Calculated properties

When the (11-20) surface of CsMnVCl6 in P312 (6.3 Å film) is calculated with HSE06, the ionization potential (IP) is 7.5 eV. When substitutional Zr on the Pt site in L12 TiPt3 (substituted fraction x = 1/24) is calculated with PBEsol (remark: doubtful), the density of states N(E) averaged over approximately EF ± 0.4 eV is 0.641 states/eV per atom. When substitutional Hf on the Y site in La2Y2Lu2O9 in P-3m1 (substituted fraction x = 1/6) is calculated with r2SCAN+D3(BJ)-ATM, the computed maximum gap around the Fermi energy is 3.165 eV and the computed energy separation between the highest filled and lowest empty states is 0.654 eV. When the (110) Ag2Cu3Al surface in P2/m (thickness t = 9.4 Å) is calculated with LDA, the electron work function is 4.8 eV. When Ca5Al4 in C2/m is calculated with HSE06, the density of states N(E) averaged over approximately EF ± 0.4 eV is 0.544 states/eV per atom. When Au substituting for Ni in Zr2Ti3Ni2 in C2/m (1 in 8) is calculated with vdW-DF3-opt2, the density of states N(E) averaged over approximately EF ± 0.4 eV is 1.209 states/eV per atom. We ran HISS on the (110) Fe3GaAl2 surface in P4/mmm (thickness t = 8.1 Å) (remark: doubtful: it includes the strain energy of another functional's geometry) and found that its E_surf is 0.5 J/m^2. We ran PBEsol on TaNb3Fe12 in Im-3m and found that its formation energy is 0.0 eV atom⁻¹. We ran r2SCAN on PbHf2ZrO7 in P21/m and found that its effective mass of electrons is 0.92 m₀. When Hf2NbZr3GeSi2 in Amm2 is calculated with HSE06, the density of states N(E) averaged over approximately EF ± 0.4 eV is 0.282 states/eV per atom. When a neutral Te vacancy defect (site 2 of 2) in Y6Si2AsTe3 in P-1 (36 atoms per supercell, pure elements as reference) is calculated with SevenNet-0 (machine-learned potential), the formation enthalpy is 3.6 eV. We ran PBEsol on the (001) In5Sn2 surface in C2/m (thickness t = 22.1 Å) (remark: doubtful) and found that its density of states N(E) averaged over approximately EF ± 0.2 eV is 0.494 states/eV per atom.